Calculated properties

[r2SCAN+SOC] monoclinic Cu₂HgIn₂S₅ (space group Cm, #8) (remark: The undoped crystal's own electrons and holes change the coefficient by 10 μV/K or more up to 10¹⁹ per cm³ at 300 K, up to 10²⁰ at 600 K and up to 10²⁰ at 900 K, and the second set's often at heavier doping and lower temperature too. Those values, of which some even have their sign reversed, hang on the gap, and on giving electrons and holes the same relaxation time. r2SCAN usually makes a gap too narrow. HSE06 gives these bands a gap of 0.75 eV): ratio of electrical conductivity to relaxation time along the highest-conductivity axis at room temperature without doping = 1.0 ×10¹⁸ per Ω m s, ratio of electrical conductivity to relaxation time along the highest-conductivity axis at 600 K without doping = 2.3 ×10¹⁸ per Ω m s, ratio of electrical conductivity to relaxation time along the highest-conductivity axis at 900 K without doping = 3.8 ×10¹⁸ per Ω m s, undoped σ/τ along the second-best conducting axis at room temperature = 0.75 ×10¹⁸ per Ω m s, undoped σ/τ along the second-best conducting axis at 600 K = 2.0 ×10¹⁸ per Ω m s, undoped σ/τ along the second-best conducting axis at 900 K = 3.6 ×10¹⁸ per Ω m s
[HSE06+SOC] monoclinic CaP₇ (space group P2₁/c, #14): ratio of electrical conductivity to relaxation time along the highest-conductivity axis at 900 K without doping = 0.00044 ×10¹⁸ per Ω m s, undoped σ/τ along the second-best conducting axis at 900 K = 0.00042 ×10¹⁸ per Ω m s, undoped electrical conductivity normalised by relaxation time τ (third principal axis, 900 K) = 0.00025 ×10¹⁸ per Ω m s
[r2SCAN+SOC] monoclinic HgZn₂Se₃ (space group Cc, #9) (remark: The undoped crystal's own electrons and holes change the coefficient by 10 μV/K or more up to 10¹⁸ per cm³ at 900 K, and the second set's often at heavier doping and lower temperature too. Those values hang on the gap, and on giving electrons and holes the same relaxation time. r2SCAN usually makes a gap too narrow. HSE06 gives these bands a gap of 1.32 eV): electrical conductivity per relaxation time σ/τ of the undoped material at 600 K = 0.0015 ×10¹⁸ per Ω m s, electrical conductivity per relaxation time σ/τ of the undoped material at 900 K = 0.038 ×10¹⁸ per Ω m s
[HSE06+SOC] Ga4AlSb5 (space group R3m): conductivity-to-relaxation-time ratio (undoped, a direction, 600 K) = 0.0018 ×10¹⁸ per Ω m s, conductivity-to-relaxation-time ratio (undoped, a direction, 900 K) = 0.047 ×10¹⁸ per Ω m s, undoped electrical conductivity over relaxation time along the c axis at 600 K = 0.0013 ×10¹⁸ per Ω m s, undoped electrical conductivity over relaxation time along the c axis at 900 K = 0.035 ×10¹⁸ per Ω m s
[r2SCAN+SOC] monoclinic CdSbP (space group C2, #5) (remark: The undoped crystal's own electrons and holes change the coefficient by 10 μV/K or more up to 10¹⁸ per cm³ at 600 K and up to 10¹⁹ at 900 K, and the second set's often at heavier doping and lower temperature too. Those values hang on the gap, and on giving electrons and holes the same relaxation time. r2SCAN usually makes a gap too narrow. HSE06 gives these bands a gap of 0.69 eV): ratio of electrical conductivity to relaxation time along the highest-conductivity axis at room temperature without doping = 0.00042 ×10¹⁸ per Ω m s, ratio of electrical conductivity to relaxation time along the highest-conductivity axis at 600 K without doping = 0.12 ×10¹⁸ per Ω m s, ratio of electrical conductivity to relaxation time along the highest-conductivity axis at 900 K without doping = 0.98 ×10¹⁸ per Ω m s, undoped σ/τ along the second-best conducting axis at room temperature = 0.00019 ×10¹⁸ per Ω m s, undoped σ/τ along the second-best conducting axis at 600 K = 0.059 ×10¹⁸ per Ω m s, undoped σ/τ along the second-best conducting axis at 900 K = 0.54 ×10¹⁸ per Ω m s
[r2SCAN+SOC] HgCdTe2 (space group Cm) (remark: The undoped crystal's own electrons and holes change the coefficient by 10 μV/K or more up to 10¹⁸ per cm³ at 300 K, up to 10¹⁹ at 600 K and up to 10¹⁹ at 900 K, and the second set's often at heavier doping and lower temperature too. Those values, of which some even have their sign reversed, hang on the gap, and on giving electrons and holes the same relaxation time. r2SCAN usually makes a gap too narrow. HSE06 gives these bands a gap of 0.46 eV): electrical conductivity per relaxation time σ/τ of the undoped material at room temperature = 0.13 ×10¹⁸ per Ω m s, electrical conductivity per relaxation time σ/τ of the undoped material at 600 K = 0.62 ×10¹⁸ per Ω m s, electrical conductivity per relaxation time σ/τ of the undoped material at 900 K = 1.4 ×10¹⁸ per Ω m s
[r2SCAN+SOC] hexagonal GeSb₂Te₄ (space group R3̄m, #166) (remark: The undoped crystal's own electrons and holes change the coefficient by 10 μV/K or more up to 10¹⁸ per cm³ at 300 K, up to 10¹⁹ at 600 K and up to 10²⁰ at 900 K, and the second set's often at heavier doping and lower temperature too. Those values hang on the gap, and on giving electrons and holes the same relaxation time. r2SCAN usually makes a gap too narrow. HSE06 gives these bands a gap of 0.21 eV): electrical conductivity per relaxation time σ/τ of the undoped material at room temperature = 0.24 ×10¹⁸ per Ω m s, electrical conductivity per relaxation time σ/τ of the undoped material at 600 K = 1.3 ×10¹⁸ per Ω m s, electrical conductivity per relaxation time σ/τ of the undoped material at 900 K = 4.0 ×10¹⁸ per Ω m s
[HSE06+SOC] LaPdAs (space group P63/mmc): electrical conductivity per relaxation time σ/τ of the undoped material at room temperature = 27 ×10¹⁸ per Ω m s, electrical conductivity per relaxation time σ/τ of the undoped material at 600 K = 31 ×10¹⁸ per Ω m s, electrical conductivity per relaxation time σ/τ of the undoped material at 900 K = 37 ×10¹⁸ per Ω m s